SevenNet-l3i5 (machine-learned potential) run on Ni6Ti7 in R-3m finished: shear modulus (Hill average) = 36.75 GPa, Young's modulus (Hill average) = 102.5 GPa, elastic constant C11 = 244.8 GPa, elastic constant C12 = 122.0 GPa, elastic constant C13 = 124.6 GPa, elastic constant C33 = 219.5 GPa
MACE-MPA-0 (machine-learned potential) run on Ir6Mo5Ta in Pmm2 finished: shear modulus (Hill average) = 156.0 GPa, Young's modulus (Hill average) = 401.6 GPa, highest zone-centre vibration of the computed cell = 197.1 cm⁻¹, energy of mixing from MoIr and TaIr in the Pmma structure = 8.942 meV/atom, Poisson's ratio (Hill average) = 0.287, longitudinal speed of sound in a polycrystal = 5.621 km/s